Computed values

With r2SCAN, we obtain for Ag1 Cr2 O8 Y1 [I-4m2] an average Bader volume of Ag of 15.7 Å^3, an average Bader volume of Y of 12.3 Å^3, an average Bader volume of Cr of 7.0 Å^3 and an average Bader volume of O of 14.8 Å^3. Calculations on ullmannite-type PdSbS with r2SCAN yield an average Bader volume of Pd of 18.0 Å^3, an average Bader volume of Sb of 21.8 Å^3 and an average Bader volume of S of 21.1 Å^3. Calculations on B1 Co1 Hf1 Ru2 [P4/mmm] with r2SCAN yield an average Bader volume of Hf of 12.7 Å^3, an average Bader volume of Co of 12.1 Å^3, an average Bader volume of Ru of 16.8 Å^3 and an average Bader volume of B of 6.8 Å^3. With r2SCAN, we obtain for Mn2 Pd1 Pt9 [P4/mmm] an average Bader volume of Mn of 9.5 Å^3, an average Bader volume of Pd of 13.6 Å^3 and an average Bader volume of Pt of 16.4 Å^3. Calculations on Pd3 Te8 [R-3] with r2SCAN+rVV10 yield an average Bader volume of Pd of 18.6 Å^3 and an average Bader volume of Te of 27.6 Å^3. With r2SCAN+rVV10, we obtain for C19H13BrO3S [P-1] an average Bader volume of C of 10.5 Å^3, an average Bader volume of H of 6.3 Å^3, an average Bader volume of O of 17.0 Å^3, an average Bader volume of S of 6.9 Å^3 and an average Bader volume of Br of 35.1 Å^3. With r2SCAN, we obtain for P1 Se1 Y1 [Pnma] an average Bader volume of Y of 14.6 Å^3, an average Bader volume of P of 22.1 Å^3 and an average Bader volume of Se of 28.4 Å^3. With r2SCAN, we obtain for Cu1 Ga2 Mg3 [Pnma] an average Bader volume of Mg of 7.2 Å^3, an average Bader volume of Cu of 20.9 Å^3 and an average Bader volume of Ga of 32.8 Å^3. With r2SCAN+rVV10, we obtain for Ca6 N2 Te3 [R-3c] an average Bader volume of Ca of 14.1 Å^3, an average Bader volume of N of 20.4 Å^3 and an average Bader volume of Te of 48.3 Å^3. With r2SCAN+U, we obtain for khoharite (Mg3Fe2Si3O12) an average Bader volume of Mg of 5.1 Å^3, an average Bader volume of Fe of 7.1 Å^3, an average Bader volume of Si of 2.8 Å^3 and an average Bader volume of O of 13.4 Å^3. Calculations on O6 Si2 V1 [C2/c] with r2SCAN+U yield an average Bader volume of V of 6.9 Å^3, an average Bader volume of Si of 2.7 Å^3 and an average Bader volume of O of 14.9 Å^3. With r2SCAN+rVV10, we obtain for C9H8N4O2S [P-1] an average Bader volume of C of 9.5 Å^3, an average Bader volume of H of 5.2 Å^3, an average Bader volume of O of 16.4 Å^3, an average Bader volume of N of 12.7 Å^3 and an average Bader volume of S of 22.9 Å^3. Calculations on holmium tritelluride [Cmcm] with r2SCAN+rVV10 yield an average Bader volume of Ho of 17.0 Å^3 and an average Bader volume of Te of 33.8 Å^3. Calculations on Ag2 F8 Ir1 Li1 [P2/m] with r2SCAN+rVV10 yield an average Bader volume of Li of 3.6 Å^3, an average Bader volume of Ag of 17.3 Å^3, an average Bader volume of Ir of 12.0 Å^3 and an average Bader volume of F of 14.2 Å^3. With r2SCAN, we obtain for Li3B5O8(OH)2 [P41212] an average Bader volume of Li of 3.2 Å^3, an average Bader volume of H of 2.0 Å^3, an average Bader volume of B of 1.4 Å^3 and an average Bader volume of O of 14.9 Å^3. With r2SCAN, we obtain for LuUCu4Si4 [P4/mmm] an average Bader volume of Lu of 14.4 Å^3, an average Bader volume of U of 20.2 Å^3, an average Bader volume of Cu of 13.5 Å^3 and an average Bader volume of Si of 16.4 Å^3. Calculations on Cs4 O5 Sb2 [Cm] with r2SCAN+rVV10 yield an average Bader volume of Cs of 35.4 Å^3, an average Bader volume of Sb of 28.9 Å^3 and an average Bader volume of O of 18.1 Å^3. Calculations on Ge2 N1 O1 Sr6 [Fm-3m] with r2SCAN+rVV10 yield an average Bader volume of Sr of 20.4 Å^3, an average Bader volume of Ge of 51.5 Å^3, an average Bader volume of O of 16.5 Å^3 and an average Bader volume of N of 19.1 Å^3. Calculations on In3 Si23 [Pm-3n] with r2SCAN yield an average Bader volume of In of 26.9 Å^3 and an average Bader volume of Si of 19.4 Å^3. Calculations on Au3 Ge1 Sr1 [I4mm] with r2SCAN yield an average Bader volume of Sr of 19.0 Å^3, an average Bader volume of Au of 25.1 Å^3 and an average Bader volume of Ge of 16.9 Å^3. With r2SCAN, we obtain for Ag1 Cu2 Mg2 Zn5 [P4/mbm] an average Bader volume of Mg of 6.2 Å^3, an average Bader volume of Cu of 17.4 Å^3, an average Bader volume of Ag of 20.6 Å^3 and an average Bader volume of Zn of 16.9 Å^3. Calculations on Cm3CoAl3Ge2 [P-62m] with r2SCAN yield an average Bader volume of Cm of 20.6 Å^3, an average Bader volume of Co of 22.0 Å^3, an average Bader volume of Al of 13.9 Å^3 and an average Bader volume of Ge of 26.6 Å^3. With r2SCAN+rVV10, we obtain for Ge1 S4 Sn3 [Pm] an average Bader volume of Sn of 22.4 Å^3, an average Bader volume of Ge of 18.9 Å^3 and an average Bader volume of S of 25.8 Å^3. Calculations on Ag1 Cu4 Y5 [P4/mmm] with r2SCAN yield an average Bader volume of Y of 16.8 Å^3, an average Bader volume of Cu of 25.1 Å^3 and an average Bader volume of Ag of 29.0 Å^3.